Calculations on hexagonal InGa2As3 in No. 186 with PBE yield a C44 of 26.68 GPa, a Poisson's ratio (Hill) of 0.258, an empirical Vickers hardness estimate of 4.793 GPa, a vL (polycrystal) of 4.342 km s⁻¹, an aggregate shear-wave velocity VS of 2.482 km s⁻¹ and a Debye temperature ΘD from the average sound velocity of 278.1 K.

Calculations on trigonal Mg4SSe2Te in No. 156 with PET-MAD-S 1.6 (machine-learned potential) yield a C44 of 14.98 GPa, a Poisson's ratio (Hill) of 0.337, a vL (polycrystal) of 4.633 km s⁻¹, an aggregate shear-wave velocity VS of 2.298 km s⁻¹ and a Debye temperature ΘD from the average sound velocity of 255.7 K.